DFT results

## hexagonal tantalum(III) nitride [#187], (101̄0) cleavage through a layer of substitutional Pt on Ta sites, WC-type lattice, Pt density 2.95 nm⁻² or 1 in 4 primitive plane cells, charge-neutral cell, cut between atomic layers 1.70 Å apart, exposing N on one side and Ta on the other
RPBE on rescaled r²SCAN geometries results
remark: not checked against measurements; may be of another magnetic state; the clean faces are a reconstruction, which may need heat to form
E_seg per Pt atom (bulk → relaxed cleavage surface, negative values weaken cohesion): -1.33 eV
change in relaxed work of separation ΔW_sep/W_sep,0 relative to the pure crystal: -21.2 %
relaxed W_sep (total for the two surfaces): 2.30 J/m2